Calculated properties

| Crystal | Space group | System | Functional | Remark | Result | expt. |
|---|---|---|---|---|---|---|
| gamma-Ti3O5 | C2/c, monoclinic | point defect N_O (site 1 of 3), sublattice concentration 1/20 | LDA | - | density of states within about 0.4 eV of the Fermi level 0.630 states/eV per atom | - |
| LuAgTe2 | P-3m1, trigonal | point defect I_Te, sublattice concentration 1/18 | PBEsol | - | substitution energy 0.11 eV | - |
| RuCuAl3 | I4mm, tetragonal | point defect Co_Ru, sublattice concentration 1/5 | PBEsol | - | lattice constant a 3.108 Å; lattice constant c 13.89 Å; mean distance from the doped site to its 14 nearest neighbours 2.745 Å; change in volume per atom -0.666 % | - |
| Ti5Te4 | I4/m, tetragonal | - | r2SCAN | - | lattice constant a 10.20 Å; lattice constant c 3.757 Å | a = 10.16, c = 3.77 Å (Te4Ti5 type) |
| ordered Ba0.5Sr1.5ZrS2Te2 | Amm2, orthorhombic | - | PET-OMat-S+D3(BJ) (machine-learned potential) | doubtful: the cell and its end members may not have kept one structure | energy of mixing from Ba2ZrS2Te2 and Sr2ZrS2Te2 in the I4/mmm structure 3.246 meV/atom | - |
| U2Rh2In | P4/mbm, tetragonal | - | PBEsol | - | density of states within about 0.4 eV of the Fermi level 2.233 states/eV per atom; spin polarisation near the Fermi level 48.70 %; largest spin moment on one atom 1.176 μB | - |
| TaNi6Ga | P4/mmm, tetragonal | point defect Ni_Ga[0], relative to the pure elements, supercell of 32 atoms | PBEsol | - | formation energy 1.80 eV | - |
| CoPtCu2 | I4/mmm, tetragonal | - | EAM (force field) | - | elastic constant C44 84.35 GPa; Poisson's ratio (Hill average) 0.365; longitudinal speed of sound in a polycrystal 4.306 km/s; transverse speed of sound in a polycrystal 1.985 km/s; elastic Debye temperature 292.2 K | - |
| ordered Hf0.5Ti2.5N2O3 | Cm, monoclinic | point defect Si_N (site 1 of 4), sublattice concentration 1/12 | HSE06 | doubtful: it includes the strain energy of another functional's geometry | substitution energy 6.11 eV | - |
| Sr3NiAl3Ge2 | P-62m | - | HISS | - | elastic constant C33 122.5 GPa; elastic constant C44 58.28 GPa; Poisson's ratio (Hill average) 0.220 | - |
| Fe5Ga | Cmmm, orthorhombic | (100)-oriented surface, 7.8-Å-thick slab | HSE06 | - | calculated band gap 0.00 eV | - |
| NiCuF6 | R-3 | (11-20) surface, 7.3 Å film | vdW-DF-cx | doubtful: it includes the strain energy of another functional's geometry | surface energy 0.86 J/m² | - |
| AgNCO | P2_1/m, monoclinic | point defect As_Ag, sublattice concentration 1/8 | DD-PBE0 | doubtful | calculated widest gap near the Fermi level 2.544 eV | - |
| MgGeO3 | P2_1/m, monoclinic | atomically thin sheet, 1-layer | PBEsol+D3(BJ) | - | ionization potential 7.82 eV | - |
| ordered Zr0.25Ti0.75NH | I4mm, tetragonal | - | PBEsol | - | formation energy -0.84 eV per atom | - |
| GaAl5As5Sb | Pm, monoclinic | point defect V_As[0] (site 4 of 5), relative to the pure elements, supercell of 48 atoms | PET-OMat-S (machine-learned potential) | - | formation energy 3.76 eV | - |
| BiRhBr6 | C2, monoclinic | atomically thin sheet, 3L | rVV10 | - | ionization potential 6.33 eV | - |
| Ti8Zn | I4/mmm | (110) surface, 12.2 Å film | r2SCAN | - | density of states within about 0.2 eV of the Fermi level 1.663 states/eV per atom | - |
| Co4Pd3 | P3m1 | - | r²SCAN+rVV10 | doubtful: it includes the strain energy of another functional's geometry | formation energy 0.07 eV per atom | - |
| LaCu2F6 | C2/m, monoclinic | (010)-oriented surface, 6.1-Å-thick slab | PBEsol | - | calculated band gap 0.00 eV | - |
| ordered RbI0.25Cl1.75 | Amm2, orthorhombic | - | r2SCAN | doubtful: the cell and its end members may not have kept one structure | energy of mixing from RbCl2 and RbI2 in the I4/mmm structure 45.58 meV/atom | - |
| FeRhPdZn | F-43m, cubic | - | HSE06 | - | density of states within about 0.2 eV of the Fermi level 0.439 states/eV per atom; spin polarisation near the Fermi level -58.78 %; largest spin moment on one atom 3.700 μB | - |
| SrAgCrSe3 | P2_1/m, monoclinic | point defect V_Sr[0], calculated in a cell of 24 atoms | r2SCAN | doubtful: the moment doesn't fit the electron count, so bands are partly filled on this k-mesh | net spin moment of the cell 10.75 μB; largest spin moment on one atom 3.123 μB | - |
| Pd4Ag5 | I4/mmm | - | EAM (force field) | - | bulk modulus 138 GPa | - |